Within r2SCAN+rVV10 with HSE06 band edges, the Ta₅Si₃(110) (I4/mcm)/InAs(110) (F4̄3m) contact (remark: this method failed a lab check: a barrier's change between two metals on one substrate) is found to have an electron injection barrier of -0.478 eV and a hole injection barrier of 0.769 eV. Within r2SCAN with HSE06 band edges, Be on InAlP2(001) (remark: this method failed a lab check: a barrier's change between two contacts on one III–V crystal; this method failed a lab check: a barrier's change between two nitrides or other such compounds on Si or Ge) is found to have an electron injection barrier of 0.854 eV and a hole injection barrier of 1.38 eV. Within r2SCAN+rVV10 with HSE06 band edges, the Al(111) (Fm3̄m)/BaAgSb(0001) (P6₃/mmc) contact (remark: this method failed a lab check: a barrier's change between two metals on one substrate) is found to have an electron injection barrier of 0.801 eV and a hole injection barrier of -0.446 eV. the Ta(110) (Im3̄m)/Sc₂O₃(110) (Ia3̄) contact, fit 2 was studied in r2SCAN+rVV10 with HSE06 band edges (remark: this method failed a lab check: a barrier's change between two metals on one substrate), where its electron injection barrier equals 1.25 eV and its hole injection barrier equals 4.43 eV. monolayer BiOI on Hf(10-10) was studied in r2SCAN+rVV10 with HSE06 band edges (remark: the sheet didn't stay whole; this method failed a lab check: a barrier's change between two contacts, against spectra), where its electron injection barrier equals -0.691 eV and its hole injection barrier equals 2.75 eV. Within r2SCAN+rVV10 with HSE06 band edges, the Au(111) (Fm3̄m)/Na₂PtO₂(001) (Immm) contact (remark: this method failed a lab check: a barrier's change between two metals on one substrate) is found to have an electron injection barrier of 2.41 eV and a hole injection barrier of 0.776 eV. the Pb(111) (Fm3̄m)/CaZn₂P₂(0001) (P3̄m1) contact was studied in r2SCAN+rVV10 with HSE06 band edges (remark: this method failed a lab check: a barrier's change between two metals on one substrate), where its electron injection barrier equals 0.717 eV and its hole injection barrier equals 0.779 eV. Within r2SCAN+rVV10 with HSE06 band edges, the Ni₃Se₂(101̄1) (R32)/C(111) (Fd3̄m) contact (remark: this method failed a lab check: a barrier's change between two metals on one substrate) is found to have an electron injection barrier of 4.06 eV and a hole injection barrier of 1.25 eV. the Ag(110) (Fm3̄m)/SrZrN₂(101̄4) (R3̄m) contact was studied in r2SCAN+rVV10 with HSE06 band edges (remark: this method failed a lab check: a barrier's change between two metals on one substrate), where its electron injection barrier equals 0.0209 eV and its hole injection barrier equals 1.13 eV. a GdSi contact on SiGe(100) was studied in r2SCAN with HSE06 band edges (remark: 4f levels left out), where its electron injection barrier equals 0.483 eV and its hole injection barrier equals 0.552 eV. Within r2SCAN+rVV10 with HSE06 band edges, the ZrB₂(0001) (P6/mmm)/InP(111)B (F4̄3m) contact (remark: this method failed a lab check: a barrier's change between two metals on one substrate) is found to have an electron injection barrier of 0.287 eV and a hole injection barrier of 1.09 eV. Within r2SCAN with HSE06 band edges, a Mo contact on In₂AsP(001) (remark: this method failed a lab check: a barrier's change between two contacts on one III–V crystal; this method failed a lab check: a barrier's change between two nitrides or other such compounds on Si or Ge) is found to have an electron injection barrier of -0.0500 eV and a hole injection barrier of 0.801 eV. the Mg(0001) (P6₃/mmc)/Rb₂Se(111) (Fm3̄m) contact was studied in r2SCAN+rVV10 with HSE06 band edges (remark: this method failed a lab check: a barrier's change between two metals on one substrate), where its electron injection barrier equals 1.37 eV and its hole injection barrier equals 1.26 eV. Within r2SCAN+rVV10 with HSE06 band edges, the ScRh₃(100) (Pm3̄m)/CuBSe₂(101) (I4̄2d) contact (remark: this method failed a lab check: a barrier's change between two metals on one substrate) is found to have an electron injection barrier of 1.62 eV and a hole injection barrier of 0.728 eV. the Mg(0001) (P6₃/mmc)/RbCaF₃(100) (Pm3̄m) contact, fit 2 was studied in r2SCAN+rVV10 with HSE06 band edges (remark: this method failed a lab check: a barrier's change between two metals on one substrate), where its electron injection barrier equals 2.25 eV and its hole injection barrier equals 6.47 eV. the Ni₂Si(100) (Pnma)/Cu₂HgSiTe₄(110) (I4̄2m) contact was studied in r2SCAN+rVV10 with HSE06 band edges (remark: this method failed a lab check: a barrier's change between two metals on one substrate), where its electron injection barrier equals 0.432 eV and its hole injection barrier equals 0.262 eV. the Cr₂AlC(0001) (P6₃/mmc)/InSe(0001) (R3m) contact, fit 2 was studied in r2SCAN+rVV10 with HSE06 band edges (remark: this method failed a lab check: a barrier's change between two metals on one substrate), where its electron injection barrier equals 0.605 eV and its hole injection barrier equals 0.519 eV. the Bi(0001) (R3̄m)/AgI(111)B (F4̄3m) contact was studied in r2SCAN+rVV10 with HSE06 band edges (remark: this method failed a lab check: a barrier's change between two metals on one substrate), where its electron injection barrier equals 1.00 eV and its hole injection barrier equals 1.27 eV. the interface between TiAl(101) and baddeleyite-structured ZrO₂(001) was studied in r2SCAN+rVV10 with HSE06 band edges, where its electron injection barrier equals 0.932 eV. the interface between Pd(001) and CaF₂(111) was studied in r2SCAN+rVV10 with HSE06 band edges, where its electron injection barrier equals 4.37 eV. a Na contact on CdS(101̄0) was studied in r2SCAN with HSE06 band edges (remark: this method failed a lab check: a barrier's change between two contacts on one III–V crystal; this method failed a lab check: a barrier's change between two nitrides or other such compounds on Si or Ge), where its electron injection barrier equals -0.441 eV and its hole injection barrier equals 2.60 eV. Within r2SCAN+rVV10 with HSE06 band edges, Fm-3m Al(110) on F-43m AlP(110) (remark: this method failed a lab check: a barrier's change between two metals on one substrate) is found to have an electron injection barrier of 0.718 eV and a hole injection barrier of 1.55 eV. the Mo(100) (Im3̄m)/BaHBr(001) (P4/nmm) contact was studied in r2SCAN+rVV10 with HSE06 band edges (remark: this method failed a lab check: a barrier's change between two metals on one substrate), where its electron injection barrier equals 0.929 eV and its hole injection barrier equals 3.15 eV. the interface between Co(0001) and corundum-structured In₂O₃(011̄2) was studied in r2SCAN+rVV10 with HSE06 band edges, where its electron injection barrier equals -0.350 eV. Within r2SCAN+rVV10 with HSE06 band edges, the Au(110) (Fm3̄m)/MgMoO₄(110) (C2/m) contact (remark: this method failed a lab check: a barrier's change between two metals on one substrate) is found to have an electron injection barrier of 1.58 eV and a hole injection barrier of 3.54 eV. the CuTe(001) (Pmmn)/Rb₂S₅(001) (P2₁2₁2₁) contact was studied in r2SCAN+rVV10 with HSE06 band edges (remark: this method failed a lab check: a barrier's change between two metals on one substrate), where its electron injection barrier equals 2.16 eV and its hole injection barrier equals 0.598 eV. Within r2SCAN with HSE06 band edges, a Eu contact on ZnTe(110) (remark: this method failed a lab check: a barrier's change between two contacts on one III–V crystal; this method failed a lab check: a barrier's change between two nitrides or other such compounds on Si or Ge) is found to have an electron injection barrier of 0.731 eV and a hole injection barrier of 1.23 eV. Within r2SCAN+rVV10 with HSE06 band edges, the Pd(111) (Fm3̄m)/SrMg₂As₂(0001) (P3̄m1) contact, fit 2 (remark: this method failed a lab check: a barrier's change between two metals on one substrate) is found to have an electron injection barrier of 0.943 eV and a hole injection barrier of 0.915 eV. Within r2SCAN+rVV10 with HSE06 band edges, the Cr(100) (Im3̄m)/InSe(0001) (P6₃/mmc) contact (remark: this method failed a lab check: a barrier's change between two metals on one substrate) is found to have an electron injection barrier of 0.627 eV and a hole injection barrier of 0.494 eV. a NbC contact on Cd₂SeTe(001) was studied in r2SCAN with HSE06 band edges (remark: this method failed a lab check: a barrier's change between two contacts on one III–V crystal; this method failed a lab check: a barrier's change between two nitrides or other such compounds on Si or Ge), where its electron injection barrier equals -0.426 eV and its hole injection barrier equals 1.52 eV. the Au(111) (Fm3̄m)/MgGeO₃(110) (C2/c) contact was studied in r2SCAN+rVV10 with HSE06 band edges (remark: this method failed a lab check: a barrier's change between two metals on one substrate), where its electron injection barrier equals 1.18 eV and its hole injection barrier equals 3.40 eV. P-3m1 PdTe2(0001) on I-4 InPS4(100) was studied in r2SCAN+rVV10 with HSE06 band edges (remark: this method failed a lab check: a barrier's change between two metals on one substrate), where its electron injection barrier equals 1.65 eV and its hole injection barrier equals 1.81 eV.